{"formula": "W substituting for Ti at the coincidence interface of C54 TiSi2(001) with bcc Ta(110)", "case": "one solute atom per 1.18 nm², matched at 6:15 surface cells, rotated by 10.7°, Ta strained by 1.6% and 0.2%, with a the shortest axis and c the longest", "xc": "r²SCAN", "remark": "not checked against measurements; an idealized interface, with no sites tried inside the Ta; the conductor would break within itself first", "surface segregation energy (bulk TiSi2 substitutional site → Ta fracture face, negative if segregation is favored) [eV]": 2.83}